DFT results

Task: estimate the scalar-relativistic r²SCAN result for a pair of neutral F and Zn atoms in vacuum (best candidate found for the electronic ground state).
Answer: highest occupied molecular orbital energy at a separation of 0.45 Å -3.26 eV, highest occupied molecular orbital energy at a separation of 0.5 Å -2.97 eV, highest occupied molecular orbital energy at a separation of 0.6 Å -2.56 eV, highest occupied molecular orbital energy at a separation of 0.7 Å -2.27 eV, highest occupied molecular orbital energy at a separation of 0.8 Å -1.97 eV and highest occupied molecular orbital energy at a separation of 0.9 Å -2.53 eV

Q: What does scalar-relativistic r²SCAN give for an isolated pair of neutral Ne and Mn atoms (lowest electronic state found)?
A: The highest occupied molecular orbital energy at a separation of 2.6 Å is -4.31 eV, the highest occupied molecular orbital energy at a separation of 2.8 Å is -4.38 eV, the highest occupied molecular orbital energy at a separation of 3 Å is -4.44 eV and the highest occupied molecular orbital energy at a separation of 3.25 Å is -4.49 eV.

Task: estimate the scalar-relativistic r²SCAN result for a pair of neutral Ru and Xe atoms in vacuum (best candidate found for the electronic ground state).
Answer: highest occupied molecular orbital energy at a separation of 0.35 Å -4.89 eV, highest occupied molecular orbital energy at a separation of 0.4 Å -3.24 eV, highest occupied molecular orbital energy at a separation of 0.45 Å -4.74 eV, highest occupied molecular orbital energy at a separation of 0.5 Å -5.72 eV, highest occupied molecular orbital energy at a separation of 0.6 Å -4.65 eV and highest occupied molecular orbital energy at a separation of 0.7 Å -3.65 eV

Task: estimate the scalar-relativistic r²SCAN result for an isolated pair of neutral F and Ga atoms (lowest electronic state found).
Answer: highest occupied molecular orbital energy at a separation of 1 Å -4.35 eV, highest occupied molecular orbital energy at a separation of 1.1 Å -5.03 eV, highest occupied molecular orbital energy at a separation of 1.2 Å -5.51 eV, highest occupied molecular orbital energy at a separation of 1.3 Å -5.89 eV, highest occupied molecular orbital energy at a separation of 1.4 Å -6.21 eV and highest occupied molecular orbital energy at a separation of 1.5 Å -6.50 eV

Task: estimate the scalar-relativistic r²SCAN result for an isolated pair of neutral Mg and Ta atoms (lowest electronic state found).
Answer: highest occupied molecular orbital energy at a separation of 0.6 Å -4.17 eV, highest occupied molecular orbital energy at a separation of 0.7 Å -3.85 eV, highest occupied molecular orbital energy at a separation of 0.8 Å -3.52 eV, highest occupied molecular orbital energy at a separation of 0.9 Å -3.22 eV, highest occupied molecular orbital energy at a separation of 1 Å -3.51 eV and highest occupied molecular orbital energy at a separation of 1.1 Å -3.59 eV

Q: What does scalar-relativistic r²SCAN give for an isolated pair of neutral Na and Zr atoms (lowest electronic state found)?
A: The highest occupied molecular orbital energy at a separation of 0.5 Å is -2.02 eV, the highest occupied molecular orbital energy at a separation of 0.6 Å is -3.54 eV, the highest occupied molecular orbital energy at a separation of 0.7 Å is -3.15 eV, the highest occupied molecular orbital energy at a separation of 0.8 Å is -4.22 eV, the highest occupied molecular orbital energy at a separation of 0.9 Å is -4.14 eV and the highest occupied molecular orbital energy at a separation of 1 Å is -3.51 eV.

Task: estimate the scalar-relativistic r²SCAN result for a pair of neutral Ba and Hf atoms in vacuum (best candidate found for the electronic ground state).
Answer: highest occupied molecular orbital energy at a separation of 2.6 Å -2.61 eV

Q: What does scalar-relativistic r²SCAN give for an isolated pair of neutral N and Kr atoms (lowest electronic state found)?
A: The highest occupied molecular orbital energy at a separation of 1.5 Å is -4.47 eV, the highest occupied molecular orbital energy at a separation of 1.6 Å is -4.53 eV, the highest occupied molecular orbital energy at a separation of 1.8 Å is -4.68 eV, the highest occupied molecular orbital energy at a separation of 2 Å is -5.19 eV, the highest occupied molecular orbital energy at a separation of 2.2 Å is -6.30 eV and the highest occupied molecular orbital energy at a separation of 2.4 Å is -7.15 eV.

Q: What does scalar-relativistic r²SCAN give for a pair of neutral N and Pb atoms in vacuum (best candidate found for the electronic ground state)?
A: The highest occupied molecular orbital energy at a separation of 1.8 Å is -5.95 eV and the highest occupied molecular orbital energy at a separation of 2 Å is -5.41 eV.

Q: What does scalar-relativistic r²SCAN give for a pair of neutral Ca and Ga atoms in vacuum (best candidate found for the electronic ground state)?
A: The highest occupied molecular orbital energy at a separation of 0.2 Å is -4.69 eV, the highest occupied molecular orbital energy at a separation of 0.25 Å is -4.27 eV, the highest occupied molecular orbital energy at a separation of 0.3 Å is -4.75 eV, the highest occupied molecular orbital energy at a separation of 0.35 Å is -4.74 eV, the highest occupied molecular orbital energy at a separation of 0.4 Å is -4.86 eV and the highest occupied molecular orbital energy at a separation of 0.45 Å is -4.20 eV.

Task: estimate the scalar-relativistic r²SCAN result for a pair of neutral In and La atoms in vacuum (best candidate found for the electronic ground state).
Answer: highest occupied molecular orbital energy at a separation of 2.4 Å -3.36 eV, highest occupied molecular orbital energy at a separation of 2.6 Å -3.25 eV and highest occupied molecular orbital energy at a separation of 2.8 Å -3.20 eV

Q: What does scalar-relativistic r²SCAN give for a pair of neutral Mg and Fe atoms in vacuum (best candidate found for the electronic ground state)?
A: The highest occupied molecular orbital energy at a separation of 1 Å is -3.01 eV, the highest occupied molecular orbital energy at a separation of 1.1 Å is -3.12 eV, the highest occupied molecular orbital energy at a separation of 1.2 Å is -3.47 eV, the highest occupied molecular orbital energy at a separation of 1.3 Å is -3.09 eV, the highest occupied molecular orbital energy at a separation of 1.4 Å is -2.80 eV and the highest occupied molecular orbital energy at a separation of 1.5 Å is -3.70 eV.